* amorphous multicomponent oxide with In, Ga and Zn cations in a mole ratio of 1:4:1, Ga atom (bonded to 5 O; 3.99 Å from the defect) at interstitial H (charge -1; as H on metal; nearest metals Zn at 1.6 Å, Ga at 1.8 Å, Ga at 2.7 Å, Ga at 3.4 Å and Ga at 3.4 Å): HSE06 on r²SCAN geometries (remark: such values missed their lab check; a learned potential made the glass; usually not the lowest form at this charge) quadrupole coupling C_Q of ⁷¹Ga 19.7 MHz
* amorphous In-Ga oxide (In:Ga = 1:5), Ga atom (bonded to 5 O; to 6 O without the defect; 2.23 Å from the defect) at an O vacancy (charge +2; the missing O was bonded to 4 Ga; nearest metals Ga at 2.2 Å, Ga at 2.2 Å, Ga at 2.5 Å, Ga at 2.7 Å and Ga at 3.5 Å): LAK on r²SCAN geometries (remark: such values missed their lab check; a learned potential made the glass) quadrupole coupling C_Q of ⁷¹Ga 17.4 MHz
* amorphous In-Ga oxide (In:Ga = 1:2), Ga atom (neighbours O at 1.89, 1.91 and 2.02 Å; H at 1.79 Å; nearest metal In at 2.79 Å; 1.54 Å from the defect) at an O vacancy holding one H (charge -1; as H on metal; the missing O was bonded to 2 In and 1 Ga; nearest metals Ga at 1.5 Å, In at 2.0 Å, In at 2.4 Å, Ga at 3.0 Å and Ga at 3.4 Å): r2SCAN (remark: such values missed their lab check; a learned potential made the glass; metals trap two of the electrons, and in HSE06 such forms are almost never as stable as charge +1) quadrupole coupling C_Q of ⁷¹Ga 13.6 MHz, field-gradient asymmetry η 0.55
* amorphous In-Ga-Zn oxide (In:Ga:Zn = 1:2:1), Ga atom (bonded to 4 O; 2.77 Å from the defect) at an O vacancy (charge +2; the missing O was bonded to 2 In and 1 Ga; nearest metals In at 2.4 Å, Ga at 2.6 Å, Ga at 2.8 Å, In at 3.0 Å and Ga at 3.2 Å): r2SCAN (remark: such values missed their lab check; a learned potential made the glass) quadrupole coupling C_Q of ⁷¹Ga 19.6 MHz, field-gradient asymmetry η 0.40
* amorphous InGaZnO4 (a-InGaZnO4), Ga atom (with a share of the trapped electrons; neighbours O at 1.84, 1.90 and 1.99 Å; nearest metal Zn at 2.51 Å; 1.69 Å from the defect) at an O vacancy (charge 0; the missing O was bonded to 1 In, 1 Ga and 2 Zn; nearest metals Ga at 1.7 Å, Zn at 1.8 Å, Zn at 2.3 Å, In at 2.4 Å and Zn at 3.2 Å): HSE06 on r²SCAN geometries (remark: such values missed their lab check; a learned potential made the glass) quadrupole coupling C_Q of ⁷¹Ga -25.4 MHz, field-gradient asymmetry η 0.76
* amorphous Ga2O3 (a-Ga2O3), Ga atom (bonded to 4 O; 3.79 Å from the defect) at an O vacancy (charge 0; the missing O was bonded to 3 Ga; nearest metals Ga at 1.4 Å, Ga at 1.5 Å, Ga at 2.3 Å, Ga at 3.2 Å and Ga at 3.6 Å): LAK on r²SCAN geometries (remark: such values missed their lab check; a learned potential made the glass) quadrupole coupling C_Q of ⁷¹Ga 18.6 MHz
* amorphous multicomponent oxide with In, Ga and Zn cations in a mole ratio of 1:1:2, Ga atom (bonded to 4 O; 3.82 Å from the defect) at interstitial H (charge +1; as a hydroxyl; nearest metals Zn at 2.6 Å, In at 2.6 Å, In at 2.8 Å, Zn at 2.8 Å and Ga at 3.0 Å): HSE06 on r²SCAN geometries (remark: such values missed their lab check; a learned potential made the glass; the sign means little, as η is near 1) quadrupole coupling C_Q of ⁷¹Ga -15.7 MHz
* amorphous gallium zinc oxide with an atomic Ga:Zn ratio of 5:1, Ga atom (neighbours O at 1.85, 1.87 and 1.89 Å; H at 1.54 Å; nearest metal Ga at 3.02 Å; 1.54 Å from the defect) at interstitial H (charge -1; as H on metal; nearest metals Ga at 1.5 Å, Ga at 1.8 Å, Ga at 3.0 Å, Ga at 3.1 Å and Ga at 3.2 Å): HSE06 on r²SCAN geometries (remark: such values missed their lab check; a learned potential made the glass; usually not the lowest form at this charge) quadrupole coupling C_Q of ⁷¹Ga -16.4 MHz, field-gradient asymmetry η 0.32